{"compound": "Li3BrI2", "space_group": "Imm2", "method": "HSE06", "computed band gap [eV]": 5.35}
{"compound": "δ-rubidium triiodoplumbate", "method": "r2SCANh+SOC", "computed band gap [eV]": 2.55}
{"compound": "CuInAl3GaO8", "space_group": "R3m", "system": "-1% biaxial strain in the (0001) plane", "method": "HSE06", "computed band gap [eV]": 1.56}
{"compound": "TiLiNO", "space_group": "P-6m2", "system": "keeping the LiZrNO lattice", "method": "GGA-PBEsol", "computed band gap [eV]": 0.49}
{"compound": "dicesium oxide", "space_group": "Fm-3m", "method": "HSE06", "computed band gap [eV]": 2.82, "lab value": "Cs2O (R-3m): band gap 2.0 eV (n-type)"}
{"compound": "MgPb3S2Se2", "space_group": "R3m", "method": "HSE06", "computed band gap [eV]": 0.69}
{"compound": "HfSeS", "space_group": "P-3m1", "system": "superlattice, 4/4 stacking", "method": "r2SCAN+D3(BJ)", "computed band gap [eV]": 0.66}
{"compound": "bismuth oxytelluride", "space_group": "Fmmm", "method": "GGA-PBEsol", "computed band gap [eV]": 0.00}
{"compound": "Cu2Mo", "space_group": "C2/c", "method": "r2SCAN+rVV10", "computed band gap [eV]": 0.00}
{"compound": "zinc blende indium monophosphide", "method": "BLYP", "remark": "doubtful: the gap is so narrow that the bands may be crossed or inverted", "computed band gap [eV]": 0.02, "lab value": "band gap 1.35 eV (sphalerite, at Γ)"}
{"compound": "KO2Cl", "space_group": "Cmcm", "method": "HSE06", "computed band gap [eV]": 3.96}
{"compound": "ReAlGe", "space_group": "P4/nmm", "method": "GW (G0W0 from r2SCAN)", "computed band gap [eV]": 0.29}